Compound, Symmetry, Case, Method, Cell parameter a [Å], Length of lattice vector b [Å], c lattice constant [Å], Density [g/cm^3], Nearest-neighbor distance averaged over all atoms [Å], Smallest first-neighbour distance of nickel [Å]
Ni3Cu3Sn2, Pm, at 3 GPa, DFT-PBE, 5.323, 4.293, 5.368, 9.340, 2.565, 2.559